First-principles data

Within r2SCAN with HSE06 band edges, the Nb_Si defect in 4H-silicon carbide [P63mc] (at the 2a Wyckoff position with 4 C nearest neighbours, average distance 1.88 Å) (remark: such peaks were too low in GaN) is found to have a luminescence band maximum for radiative capture of a hole by the defect with charge 0 of 1.90 eV.

Interstitial W in CaF2 [Fm-3m] was studied in r2SCAN with HSE06 band edges (remark: a lower state may be missing; an unsure finite-size correction; such peaks were too low in GaN), where its emission maximum assuming radiative electron capture by a center of charge +3 equals 3.65 eV.

The Ag_i defect in alpha-silicon nitride was studied in r2SCAN with HSE06 band edges (remark: a lower state may be missing; a charge may not be stable; such peaks were too low in GaN), where its luminescence band maximum for radiative capture of a hole by the defect with charge 0 equals 4.03 eV.

The Cl_i defect in orthorhombic silicon carbodiimide nitride (Si2CN4) [Aea2] was studied in r2SCAN with HSE06 band edges (remark: a lower state may be missing; such peaks were too low in GaN), where its emission maximum assuming radiative electron capture by a center of charge 0 equals 2.66 eV.

The Ba_Al defect in cubic aluminum arsenide was studied in r2SCAN with HSE06 band edges (remark: such peaks were too low in GaN; this method missed its lab check on levels), where its luminescence band maximum for radiative capture of a hole by the defect with charge -1 equals 0.99 eV.

The C_Mg defect in B1 magnesium oxide was studied in r2SCAN with HSE06 band edges (remark: such peaks were too low in GaN), where its emission maximum assuming radiative electron capture by a center of charge +2 equals 1.49 eV.

The Ti_i defect in CuAu-ordered Ga0.5Al0.5As [P-4m2] (alloy with ordered site occupancies) was studied in r2SCAN with HSE06 band edges (remark: a lower state may be missing; such peaks were too low in GaN), where its emission maximum assuming radiative electron capture by a center of charge +2 equals 1.17 eV.

Interstitial K in rutile TiO2 [P42/mnm] was studied in r2SCAN with HSE06 band edges + a polaron self-interaction correction (remark: a lower state may be missing; such peaks were too low in GaN), where its luminescence band maximum for radiative capture of a hole by the defect with charge 0 equals 2.49 eV.

Within r2SCAN with HSE06 band edges, Bi on Hf's site in HfO2 [P42/nmc] (remark: such peaks were too low in GaN; this method missed its lab check on levels) is found to have an emission maximum assuming radiative electron capture by a center of charge +1 of 3.11 eV.

The F_i defect in wurtzite gallium nitride [P63mc] was studied in r2SCAN with HSE06 band edges + a polaron self-interaction correction (remark: a lower state may be missing; a charge may not be stable; such peaks were too low in GaN), where its emission maximum assuming radiative electron capture by a center of charge 0 equals 0.86 eV.

The H_O defect in tetragonal hafnium silicate (HfSiO4) [I41/amd] was studied in r2SCAN with HSE06 band edges (remark: the carriers may be the host's own; such peaks were too low in GaN; this method missed its lab check on levels), where its luminescence band maximum for radiative capture of a hole by the defect with charge -1 equals 3.37 eV.

Within r2SCAN with HSE06 band edges, the N_i defect in orthorhombic ordered Hf0.5Zr0.5O2 [Cmmm] (remark: a lower state may be missing; a charge may not be stable; such peaks were too low in GaN) is found to have an emission maximum assuming radiative electron capture by a center of charge 0 of 1.19 eV.